First-principles data

We ran DFT (PBEsol) on wurtzite AlN with 33.3% Sc on the cation sublattice ((0001) film at -2% biaxial strain, one quasi-random Al32Sc16N48 cell, uniform polarization reversal through the layered hexagonal structure) and found that its spontaneous polarization P_s (half the switched charge along c) is 122.1 μC/cm².